## Ta2Nb5 (space group I4/mmm)
DFT (r2SCAN) results
wavenumber of the lowest-lying optical phonon at the Brillouin zone centre (negative if imaginary): 29.66 1/cm

## Sn7Si (space group R3m), (11-20) biaxial strain, ε = +0.75%
DFT (PBEsol) results
wavenumber of the lowest-lying optical phonon at the Brillouin zone centre (negative if imaginary): 29.04 1/cm

## B5N4P (space group I-4)
DFT (PBEsol) results
wavenumber of the lowest-lying optical phonon at the Brillouin zone centre (negative if imaginary): 496.1 1/cm
mean electronic dielectric constant ε_∞: 5.835
average κ_L at 300 K: 207.3 W/(m·K)
in-plane (⊥ c) lattice thermal conductivity at 300 K: 203.8 W/(m·K)
lattice thermal conductivity in the c direction at 300 K: 214.2 W/(m·K)
lattice thermal conductivity (κ_xx + κ_yy + κ_zz)/3 at 300 K with one isotope per element: 238.3 W/(m·K)

## Na2HfTeO6 (space group R-3)
MACE-MPA-0 (machine-learned potential) results
wavenumber of the lowest-lying optical phonon at the Brillouin zone centre (negative if imaginary): 65.31 1/cm

## CoPtCu10 (space group C2/m)
DFT (PBEsol) results
wavenumber of the lowest-lying optical phonon at the Brillouin zone centre (negative if imaginary): 97.74 1/cm

## CdY2Ag (space group P4/mmm), +2.4% biaxial strain in the (001) plane
HISS results
wavenumber of the lowest-lying optical phonon at the Brillouin zone centre (negative if imaginary): 66.86 1/cm

## TiMoPd (space group P4/nmm), on the lattice of VMoPd
PET-OMAD-S (machine-learned potential) results
wavenumber of the lowest-lying optical phonon at the Brillouin zone centre (negative if imaginary): 106.2 1/cm

## Ba2Bi2O2Te3 (space group C2/m)
MACE-MPA-0 (machine-learned potential) results
wavenumber of the lowest-lying optical phonon at the Brillouin zone centre (negative if imaginary): 44.56 1/cm